Calculated properties

Calculations on Na3FeO3 (Cc) with r2SCAN+U yield a calculated Eg of the non-polar reference phase of 2.64 eV.
With r2SCAN+U, we obtain for Mg2SnVO6 (P1) a calculated Eg of the non-polar reference phase of 1.06 eV.